PBE run on MnFe2CoB2 (Cm), -1.6% biaxial strain in the (001) plane finished: calculated band gap Eg = 0.00 eV
GFN1-xTB (tight binding) run on B3N2P (Imm2), -0.8% uniaxial strain along [100] (remark: doubtful) finished: harmonic mean of the directional hole effective masses = 0.474 m_0
PBE run on GaBP2 (R3m), -1% biaxial strain in the (0001) plane finished: strain-induced change in total energy = 2.423 meV per atom, direction-averaged in-plane stress σip (positive for tension) = -2.407 GPa
PBEsol run on AlGa3P3As (Cm) finished: volume = 20.8 Å^3/atom
PBE run on TiAlN2 (R3m) finished: density of states N(E) averaged over approximately EF ± 0.2 eV = 0.479 states/eV per atom, ⟨vF⟩ = 2.398 10⁵ m/s
PET-OMat-S (machine-learned potential) run on TiTaNb5N7 (I4mm) finished: shear modulus (VRH average) = 112.8 GPa, Hill Young's modulus EH = 299.9 GPa, C11 = 471.7 GPa, C12 = 308.7 GPa, C13 = 143.2 GPa, C33 = 517.1 GPa
SevenNet-l3i5 (machine-learned potential) run on Sn2HfRuO6 (C2/m) finished: shear modulus (VRH average) = 49.06 GPa, Hill Young's modulus EH = 133.4 GPa, polycrystalline Poisson's ratio ν (Hill average) = 0.359, longitudinal acoustic velocity (polycrystalline average) = 5.354 km/s, polycrystalline transverse sound velocity = 2.509 km/s, Debye temperature from elastic constants = 357.1 K
PBE+D3 run on Al3Te4 (Fd-3m), on the lattice of Ga3Te4 finished: calculated band gap Eg = 0.00 eV
RPBE run on rock-salt zirconium(III) nitride (Fm-3m), +3% biaxial strain in the (001) plane, other dimensions held finished: density of states N(E) averaged over approximately EF ± 0.2 eV = 0.370 states/eV per atom, ⟨vF⟩ = 9.242 10⁵ m/s, strain-induced change in total energy = 37.68 meV per atom, direction-averaged in-plane stress σip (positive for tension) = 14.89 GPa
r²SCAN run on Pb4SeTe3 (P4/mmm) finished: volume = 33.6 Å^3/atom
rVV10 run on PdSeS (P2_1/c), +0.5% uniaxial strain along [001] finished: strain-induced change in total energy = 0.040 meV per atom, stress along the uniaxial loading direction (positive for tension) = 0.107 GPa
GFN1-xTB (tight binding) run on wurtzite gallium mononitride (P6_3mc), +2.4% biaxial strain in the (11-20) plane finished: strain-induced change in total energy = 8.960 meV per atom, direction-averaged in-plane stress σip (positive for tension) = 4.466 GPa